According to hybrid DFT (HSE06), ordered Ba₀.₅Sr₁.₅MgS₂Br₂ in #38 has a ρ_calc of 3.838 g/cm3, an average nearest-neighbor distance ⟨dNN⟩ of 2.781 Å, an a of 6.958 Å, a unit-cell parameter b of 6.957 Å, a unit cell dimension c of 16.03 Å and an average distance from Ba to its 14 nearest neighbors of 3.594 Å.
According to DFT (r2SCAN), Ta₅Ge in #65 has a ρ_calc of 15.45 g/cm3, an average nearest-neighbor distance ⟨dNN⟩ of 2.802 Å, an a of 4.495 Å, a unit-cell parameter b of 13.46 Å, a unit cell dimension c of 3.473 Å and an average distance from Ta to its 8 nearest neighbors of 2.841 Å.
According to DFT (r2SCAN), ordered Ba₃Hf₁.₅Zr₀.₅O₇ in #38 has a ρ_calc of 7.331 g/cm3, an average nearest-neighbor distance ⟨dNN⟩ of 2.249 Å, an a of 5.899 Å, a unit-cell parameter b of 5.899 Å, a unit cell dimension c of 21.80 Å and an average distance from Hf to its 6 nearest neighbors of 2.084 Å.
According to DFT (r2SCAN), Ta₄TiRu₇ in #156 has a ρ_calc of 13.05 g/cm3, an average nearest-neighbor distance ⟨dNN⟩ of 2.629 Å, an a of 5.183 Å, a unit cell dimension c of 8.089 Å, an average distance from Ti to its 6 nearest neighbors of 2.966 Å and an average distance from Ta to its 6 nearest neighbors of 2.850 Å.